DFT results

[RPA+ on HSE06's orbitals] wurtzite gallium nitride, Ti diffusing interstitially, 2+ charge state, unpaired electrons: 2 (remark: If the spin changes on the way, to 0 unpaired electrons, the barrier in r2SCAN could be as low as 1.26 eV; If the spin changes on the way, to 0 unpaired electrons, the barrier in HSE06 could be as low as 1.52 eV; this method missed its lab check): migration barrier (within the (0 0 1) plane) = 2.18 eV